As measured, Sm (R-3m) has an ordered moment of 0.1 μB (rhombohedral, for Sm). At the vdW-DF-cx level, alpha-Sm (remark: 4f moments left out) shows a spin moment of Sm of 0.00 μB. According to DFT (LDA), rock salt SmTe (4f electrons treated as valence) has a spin moment of Sm of 5.71 μB.